compound	space group	method	average net Bader charge per Tl atom [e]	average net Bader charge per Cd atom [e]	average net Bader charge per Br atom [e]
Tl2CdBr8	No. 12	r2SCAN+rVV10	1.08	1.08	-0.40